- zinc-blende SiGe [F-43m], Cu on Si's site, an ordered alloy, charge 0, spin 1/2, about Cs symmetry, nucleus: Ge with 1 Cu at 2.33 Å and 3 Si at 2.38 to 2.41 Å, 3.85 Å from the atom with the most spin: HSE06 (remark: not the lowest state that a search found; not HSE06's ground state; probably depends on the cell's size; a mean over unlike nuclei or directions; sensitive to the k-mesh; rough, as it's sensitive to the k-mesh; the isotropic part lacks core polarization) ⁷³Ge principal hyperfine coupling constant of smallest magnitude -23.0 MHz, ⁷³Ge hyperfine principal value A_2 (ordered by magnitude) -23.4 MHz, largest-magnitude principal value of the ⁷³Ge hyperfine tensor -37.9 MHz
- diamond-cubic Ge [Fd-3m], vacancy of Ge next to interstitial O, at the measured lattice, charge -1, spin 1/2, about Cs symmetry, nucleus: Ge with 4 Ge at 2.45 to 2.49 Å, 4.3 Å from the atom with the most spin: HSE06 (remark: probably depends on the cell's size; sensitive to the k-mesh; the isotropic part lacks core polarization) ⁷³Ge principal hyperfine coupling constant of smallest magnitude -16.0 MHz, ⁷³Ge hyperfine principal value A_2 (ordered by magnitude) -16.5 MHz, largest-magnitude principal value of the ⁷³Ge hyperfine tensor -21.3 MHz